First-principles data

With ωB97M-V/SMD//B3LYP-D4, we obtain for Si–C bond hydrolysis of the low-k SiCOH model cluster Si(OH)3-CH3 in liquid water (3 further explicit waters, in pure water, a second alternative to the lowest path found, dissociative path) (remark: this method missed its lab check) a Gibbs energy barrier at 25 °C (largest rise from the reactants or any minimum reached first) of 209.3 kJ/mol. Calculations on gaseous HfCpMe (name: (cyclopentadienyl)(methyl)hafnium) with ωB97M-V without VV10//ωB97X-D3(BJ) (remark: spin-contaminated) yield a dipole moment of 1.82 D. Calculations on the breakup of the free negative ion WF(OH)⁻ into W(OH)⁻ and F fragments with ωB97M-V//ωB97X-D3(BJ) (remark: not checked against measurements) yield a dissociation energy at 0 K of 6.27 eV. With RPBE, we obtain for interfacial F in the Mo(110)/Ti-TiN(111) coincidence interface (Ti-terminated TiN) (one solute per 0.98 nm² of interface, lattice-matched at 14:13 surface cells with a 0.8° twist, mismatch strain of 0.2% and -2.7% taken up by TiN) (remark: the same calculation in r2SCAN missed its lab check; an idealized interface, with no sites tried inside the TiN) a Rice-Wang change in the work of separation per solute atom (negative if embrittling) (solute on the Mo fracture surface) of -2.53 eV. With HSE06 (relaxed in HSE06), we obtain for two H at a single O vacancy site in amorphous In Ga Zn oxide with In, Ga and Zn in the atomic ratio 1:4:1 (remark: a learned potential made the glass; not checked against measurements) a standard deviation over sites of the reaction energy per H of filling the vacancy from H2 gas (charge 0 when empty and 0 when filled, Fermi level at the conduction band minimum) of 0.24 eV and a standard deviation over sites of the reaction energy per H of filling the vacancy from H2 gas (charge +2 when empty and 0 when filled, Fermi level at the conduction band minimum) of 0.24 eV. With r2SCAN-D4//ωB97X-D3(BJ), we obtain for the gas-phase electron-impact reaction e + La(CF3)2 → La(CF3)⁺ + CF3 + 2e with rearrangement of the cation (remark: not checked against measurements; the neutral has a lower form) a thermochemical threshold energy at 0 K of 6.87 eV. Calculations on the reaction Mo(NMe2)4 → Mo(NMe2)3* + NMe2* (opening one of the surface's Si-Si bonds; Mo(NMe2)4 = tetrakis(dimethylamido)molybdenum) on Si(100)-(2×1) with two H per dimer, one on each dimer atom (surface cell area 1.18 nm², p = 10 Pa) with transition-state theory on r2SCAN+rVV10 (remark: this method missed its lab check on sticking probabilities; a higher saddle may lie on the way; a structure isn't fully relaxed; an electron probably moves on adsorption; an unconfirmed saddle; with estimated vibrations) yield a log10 of the prefactor of the reaction from the adsorbed state in s⁻¹ (250 °C) of 13.3 and a log10 of the rate constant of the reaction from the adsorbed state in s⁻¹ (250 °C) of 3.1. Calculations on Mg-doped InP (F-43m, 6.25% of In sites substituted, 1.2×10²¹ cm⁻³) (periodically arranged neutral impurities, cell dimensions from r2SCAN+rVV10 for the undoped crystal, no spin-orbit interaction) with HSE06 on r2SCAN geometries (remark: this method missed its lab check) yield a calculated change in the band gap (undoped host with as many holes in jellium) of -0.009 eV, a rise of the absorption edge (undoped host with as many holes in jellium) of 0.531 eV, an optical effective mass (undoped host with as many holes in jellium) of 0.523 m_e and a unscreened plasma energy (undoped host with as many holes in jellium) of 1.80 eV. With r2SCAN ΔSCF on r2SCAN+rVV10 geometries, we obtain for a C atom (in C6H15HfO3; bonded to H, O and 2 C; one of 2 alike) of the adsorbed product of the step O-Hf(OiPr)3* + H2O → O-Hf(OH)(OiPr)2* + iPrOH (earlier: Hf(OiPr)4 monomer binds at O-H and loses OiPr as iPrOH) on α-cristobalite SiO2(101) with 4.9 single silanols per nm² (coverage 0.61 per nm²) (remark: its lab check passed, but had no case like this; the product may have lower forms) a core-level C 1s binding energy (from the vacuum level of the adsorbate-free surface, calibrated to one measured line) of 291.99 eV. Calculations on RuO4 adsorbed on a full inhibitor layer of aniline (bound by aniline → C6H6N* + ½ H2; 5.4 per nm²), less one molecule per cell, on bare copper(111) (surface cell area 1.48 nm², p = 10 Pa) with transition-state theory on r2SCAN+rVV10 (remark: not checked against measurements; it binds more strongly between the inhibitors; the adsorbed precursor is ionized, so this holds only at about one per cell; with estimated vibrations) yield a log10 of the equilibrium fractional coverage by the intact molecule, ignoring reactions (250 °C) of -5.6. With HSE06, we obtain for Sn on In's site next to Zn on Ga's site in InGaZnO4 (P2/m) (with its cations ordered, in its lowest form at each charge) (remark: not checked against measurements) a lowest principal value of the elastic dipole (positive if it expands the crystal) (charge 0) of -0.2 eV, a middle principal value of the elastic dipole (positive if it expands the crystal) (charge 0) of 1.1 eV and a highest principal value of the elastic dipole (positive if it expands the crystal) (charge 0) of 3.0 eV. Calculations on t-phase ZrO2 (P42/nmc) doped with 3.12% Ga (cation-site basis) and 1.56% F (anion-site basis) (fully relaxed Zr31GaO63F supercell, one special quasi-random structure) with HSE06 (remark: the same calculation in r2SCAN+rVV10 missed its lab check) yield a mean static permittivity (at fixed strain) of 50.5, a lowest principal static permittivity (at fixed strain) of 18.3, a middle principal static permittivity (at fixed strain) of 62.7 and a highest principal static permittivity (at fixed strain) of 70.5. With ωB97M-V//ωB97X-D3(BJ), we obtain for gaseous n-C4F9 (name: nonafluorobutyl radical) a C 2p share of the orbital emptied by vertical ionization of 60 %, a F 2p share of the orbital emptied by vertical ionization of 26 %, a C 2s share of the orbital emptied by vertical ionization of 8 %, a share of the orbital emptied by vertical ionization that lies outside the free atoms' occupied shells of 5 % and a root-mean-square radius of the orbital emptied by vertical ionization of 1.4 Å. With optB88-vdW//rev-vdW-DF2, we obtain for H abstraction from adsorbed cyclo[C(CHCH2)CHCHCHCH] giving adsorbed cyclo[C(CCH2)CHCHCHCH] and adsorbed H on Ru/Si-terminated CsCl-type RuSi(110) (remark: not checked against measurements) a reaction energy (each species adsorbed separately) of 0.56 eV. Calculations on Rh on Ga's site in wurtzite GaN (P63mc) (net spin 2 μB at charge 0 and 3 μB at charge -1) with HISS + one-dimensional multiphonon theory with HSE06 coupling (remark: from an extrapolated curve; other routes probably dominate; depends on where the coupling is taken; such values missed their lab check badly, and real capture can be far faster) yield a direct multiphonon capture cross-section at 300 K (hole capture at charge -1) of 9.1e-22 cm². Calculations on an O atom (bonded to 2 In and 1 Ga; 2.36 Å from the defect) at interstitial H (charge +1; as a hydroxyl; nearest metals Zn at 2.4 Å, Ga at 2.5 Å, In at 2.7 Å, Zn at 2.8 Å and Ga at 3.1 Å) in amorphous indium gallium zinc oxide with an atomic ratio of In:Ga:Zn = 2:1:1 with r2SCAN (remark: not checked against measurements; a learned potential made the glass; without the cell's charged background, about 0.2 eV higher per unit of positive charge; with the core hole its sign may differ) yield an initial-state O 1s binding-energy shift (relative to its element's mean in the defect-free film) of 0.25 eV and an initial-state O 1s binding-energy shift (relative to the same atom without the defect) of 0.16 eV. With rev-vdW-DF2, we obtain for adsorbed NH2NH on Mo(110) with preadsorbed O at 8.0 atoms/nm² (cell cross-section 1.12 nm^2) (remark: this method missed its lab check on clean surfaces) a formation energy (against NH3(g) and H2(g)) of -0.14 eV and a change in adsorption energy from the clean surface (positive if weaker) of 0.24 eV. Calculations on gaseous FeF(CO)4 (name: tetracarbonylfluoroiron) with ωB97M-V//ωB97X-D3(BJ) yield a ground-state spin multiplicity of 2. With r2SCAN, we obtain for the 13 O atoms (those within 4 Å of the defect) at an O vacancy (charge 0; the missing O was bonded to 2 In and 2 Zn; nearest metals In at 1.7 Å, Zn at 2.3 Å, In at 2.5 Å, Zn at 2.6 Å and Zn at 3.1 Å) in amorphous In-Zn oxide (In:Zn = 1:3) (remark: not checked against measurements; a learned potential made the glass; it may ionize in a larger cell; includes a lasting rearrangement of the glass) a mean initial-state O 1s binding-energy shift (relative to the same atoms without the defect) of -0.13 eV. Calculations on a shorted Hf0.5Zr0.5O2 FeCAP (Pca21 phase, (001) orientation) with RuAl(110) on both sides (8-cation-layer film, cation-ordered, RuAl electrodes (CsCl structure) strained to the film's lattice, monodomain, sharp interfaces, polarization referenced to the cubic fluorite phase) with TASK on r2SCAN+rVV10 geometries (remark: not checked against measurements) yield an out-of-plane electric field in the film (negative if it opposes the polarization) of -0.7 MV/cm. Calculations on a complex of H in an interstitial position and a vacancy on the Si sublattice (H_i–V_Si) in zinc-blende SiGe (an ordered alloy, charge 0, spin 1/2, about Cs symmetry, nucleus: Si with 4 Ge at 2.40 Å, 6.05 Å from the atom with the most spin) with PBEsol on HSE06 geometries yield a net spin on the atom (in its Voronoi cell) of 0.016 electrons. With CCSD(T)//ωB97X-D3(BJ), we obtain for gaseous TeF5 (name: tellurium pentafluoride) an adiabatic electron affinity of 5.21 eV. Calculations on the transition state in the aqueous oxidation of the Si-Si bond of SiH(SiH3)2-SiH3 (a cluster model of silicon) by peracetic acid (3 further explicit waters, etchant at 1 mol/L, one-step oxidation; at this point: 2 Si-O bonds form, Si-Si breaks, O-O breaks and 2 H transfers) with ωB97M-V/SMD//B3LYP-D4 yield a Si-Si Wiberg bond order (bond to the leaving group) of 0.75, an intrinsic atomic orbital charge on the central Si of -0.03 e, an intrinsic atomic orbital charge on the leaving Si of 0.64 e and a Si-O Wiberg bond order (forming bond) of 0.14. Calculations on the dissociative attachment of a free electron to CBrI3 (gas phase, products CBrI2⁻ and I) with CCSD(T)//ωB97X-D3(BJ) (remark: not checked against measurements) yield a thermochemical threshold energy at 0 K of -0.86 eV. With LAK + Boltzmann transport with a constant relaxation time, we obtain for tetragonal Zr2Cu (after r2SCAN structural relaxation) (remark: the same calculation in r2SCAN missed its lab check on Hall coefficients for a constant mean free path; the lattice has imaginary phonons at 295 K in one or more functionals; the mean Hall coefficient's sign depends on the scattering that is assumed) an ordinary weak-field Hall coefficient at 295 K (negative if electron-like) (field along a) of 1.94 ×10⁻¹⁰ m³/C, an ordinary weak-field Hall coefficient at 295 K (negative if electron-like) (field along c) of -0.947 ×10⁻¹⁰ m³/C and an ordinary weak-field Hall coefficient at 295 K (negative if electron-like) (averaged over directions) of 0.979 ×10⁻¹⁰ m³/C. Calculations on CH3NH2 adsorbed on Al-terminated RuAl(100) with optB88-vdW//rev-vdW-DF2 (remark: the same calculation in rev-vdW-DF2 missed its lab check; the program warned about an electronic state) yield an adsorption energy (negative if bound) of -1.14 eV and a formation energy (against CH4(g), NH3(g) and H2(g)) of -0.11 eV. With TASK, we obtain for V_O near the a-Al2O3/a-SiO2 interface (a-Al2O3 side, 0.5 Å from interface 2, site with 3 Al nearest neighbors) (remark: one site in one model; shallow levels aren't counted; includes a wider rearrangement of the stack; a lower structure may be missing) a stable charge with the Fermi level at the VBM of amorphous Al2O3 of 2 e and a stable charge with the Fermi level at the CBM of amorphous Al2O3 of 0.00 e. Calculations on the gas-phase reaction RuF3 + H2 → RuHF2 + HF with PBE0-D3(BJ) yield a magnitude of the transition state's imaginary frequency of 1057 cm-1, a H-H distance in the transition state (breaking bond) of 1.058 Å, a Ru-F distance in the transition state (breaking bond) of 2.056 Å, a F-H distance in the transition state (forming bond) of 1.169 Å and a Ru-H distance in the transition state (forming bond) of 1.760 Å. Calculations on the reaction Rh(cod)(Cp)* → Rh(cyclo[CCH2CH2CHCHCH2CH2CH])(Cp)* + H* on Rh(211) (cod: 1,5-cyclooctadiene) with harmonic transition-state theory on RPBE//rev-vdW-DF2 (remark: the reactant is unbound in this method, so this means little) yield a log10 of the forward rate constant in s⁻¹ (200 °C) of 10.1, a log10 of the forward rate constant in s⁻¹ (300 °C) of 10.7 and a log10 of the forward rate constant in s⁻¹ (400 °C) of 11.0. Calculations on an In atom (with a share of the trapped electrons; neighbours O at 2.09, 2.25, 2.35, 2.40, 2.42 and 2.46 Å; nearest metal In at 2.90 Å; 6.41 Å from the defect) at interstitial H (charge -1; as a hydroxyl; nearest metals Ga at 2.3 Å, In at 2.6 Å, Ga at 2.7 Å, In at 3.0 Å and Ga at 3.5 Å) in amorphous In-Ga oxide (In:Ga = 2:1) with HSE06 on r2SCAN geometries (remark: such values missed their lab check, which had only other elements; a learned potential made the glass; it may ionize in a larger cell; metals trap two of the electrons, and in HSE06 such forms are almost never as stable as charge +1; includes a lasting rearrangement of the glass) yield a quadrupole coupling C_Q of ¹¹⁵In of -294 MHz and a field-gradient asymmetry η of 0.58. Calculations on Ru(0001) under a methylated silica monolayer that faces it with 2 metal-bound oxygens and 2 hydroxyl groups per Si8O12 cell (representing a low-k dielectric) with rev-vdW-DF2 (remark: not checked against measurements; an idealized interface) yield an energy gained as the hydroxylated monolayer bonds to the metal and releases H2 (positive if favorable) of 0.422 J/m². Calculations on the reaction GaCl2* + F* → Ga vacancy + GaFCl2(g) at a top Ga atom (originally bonded to 3 F and 2 O) on fluorinated β-Ga2O3(010), with 11.6 F per nm² (1.37 nm² cell) with RPBE//r2SCAN+rVV10 (remark: not checked against measurements; a state may be metastable; the surface is metastable, as it has a lower form) yield a desorption energy of the etch product of 1.58 eV.